Simulation summary

Compound	Symmetry	Case	Theory	Remark	Result
CuCr3TiTe8	No. 160	-	r²SCAN	-	near-Fermi-level density of states (DOS, window half-width ≈ 0.4 eV) 0.362 states/eV per atom; spin polarization near EF 25.58 %; maximum spin magnetic moment on a single atom 3.182 μB; mixing energy relative to Ti4CuTe8 and Cr4CuTe8 in the F-43m structure -2.830 meV atom⁻¹
Ni6Sc2Si	No. 164	-	HSE	doubtful: it includes the strain energy of another functional's geometry	formation energy from the elements -0.5 eV/atom
InGa3Al4As8	Pm	neutral As vacancy (site 6 of 8), 64-atom cell, from the pure elements	GGA-PBEsol	doubtful	energy of formation 3.8 eV
Mo3NbSe7Te	No. 1	-	r²SCAN+D3(BJ)-ATM	-	near-Fermi-level density of states (DOS, window half-width ≈ 0.4 eV) 0.354 states/eV per atom
Cs4Te3Se3	No. 1	-	r²SCAN	-	reciprocal of the direction-averaged inverse hole effective mass 1.661 m_0; mixing energy relative to Cs2Te3 and Cs2Se3 in the Cmc21 structure -34.76 meV atom⁻¹
Mo2C	P-31m	Ti substituting for Mo, 1 in 18	HSE	-	ΔE_sub -1.7 eV
ScIn7N8	C2/m	C substituting for N (site 1 of 4), 1 in 16	Hartree-Fock	doubtful	M_tot per cell 1 μB
Au2Sr3Ba2O8	No. 42	-	r²SCAN+D3(BJ)	doubtful: it includes the strain energy of another functional's geometry	mixing energy relative to Ba5Au2O8 and Sr5Au2O8 in the I4/mmm structure -0.344 meV atom⁻¹